Crystal & Symmetry & Case & Theory & Remark & Surface energy per unit area [J m-2] \\
\hline
ordered W0.5Mo0.5Al & #99 & (110)-oriented surface, thickness t = 9.1 Å & PET-OMAD-S (machine-learned potential) & - & 2.18 \\
Hf2Nb2C3 & #12 & (001)-oriented surface, thickness t = 10.7 Å & DFT (PBEsol) & - & 2.54 \\
AgCu & #65 & (001)-oriented surface, thickness t = 9.6 Å & DFT (PBEsol) & - & 1.45 \\
Co3Zn & #187 & (11-20)-oriented surface, thickness t = 3.8 Å & HSE12s & doubtful: it includes the strain energy of another functional's geometry & 1.10 \\
BaYBi & #139 & (100)-oriented surface, thickness t = 4.9 Å & DFT (PBEsol) & - & 0.69 \\
Ti2SnN & #160 & (11-20)-oriented surface, thickness t = 4.6 Å & DFT (r2SCAN) & - & 1.61 \\
CoNi3 & #187 & (11-20)-oriented surface, thickness t = 4.9 Å & DFT (PBEsol) & - & 2.82 \\
LaSnO & #129 & (100)-oriented surface, thickness t = 4.0 Å & HSEsol & doubtful: it includes the strain energy of another functional's geometry & 0.75 \\
YSc2N3 & #11 & (100)-oriented surface, thickness t = 5.6 Å & HISS & doubtful: it includes the strain energy of another functional's geometry & 3.20 \\
CdHgOSe & #29 & (100)-oriented surface, thickness t = 10.0 Å & MACE-MPA-0 (machine-learned potential) & - & 0.29 \\
Ir2CoNi & #119 & (100)-oriented surface, thickness t = 5.4 Å & hybrid DFT (HSE06) & doubtful: it includes the strain energy of another functional's geometry & 1.39 \\
ordered AlAs0.5Sb0.5 & #166 & (010)-oriented surface, thickness t = 5.7 Å & BEEF-vdW & doubtful: it includes the strain energy of another functional's geometry & 0.79 \\
Ga4AlPSb4 & R3m & (11-20) surface, 6.4 Å film & PET-OMAD-S (machine-learned potential) & - & 0.54 \\
Zr2Pd2AlSb & #122 & (110)-oriented surface, thickness t = 8.8 Å & HISS+SOC & doubtful: it includes the strain energy of another functional's geometry & 1.90 \\
Hf5Ru4Ni & #123 & (110)-oriented surface, thickness t = 6.8 Å & MACE-MPA-0 (machine-learned potential) & - & 1.97 \\
Gd2CoAl4Ge2 & #139 & (101)-oriented surface, thickness t = 8.0 Å & hybrid DFT (HSE06) & doubtful: it includes the strain energy of another functional's geometry & 1.49 \\